CaPtGa (Pnma)
functional: r2SCAN meta-GGA
density: 8.52 g/cm³
energy above competing phases: -25 meV/atom
cohesive energy: 4.52 eV/atom
states at Fermi level: 0.55 per eV per atom

Hg3BeS4 (I-42m)
functional: r2SCAN meta-GGA
density: 6.84 g/cm³
energy above competing phases: 50 meV/atom
cohesive energy: 2.56 eV/atom

L12 MgAg3
functional: r2SCAN meta-GGA
density: 8.28 g/cm³
energy above competing phases: 6 meV/atom
cohesive energy: 2.70 eV/atom
states at Fermi level: 0.28 per eV per atom

V2O3(SeO4)2 (C2/c)
functional: r2SCAN+rVV10
density: 3.84 g/cm³
energy above competing phases: 25 meV/atom
cohesive energy: 4.58 eV/atom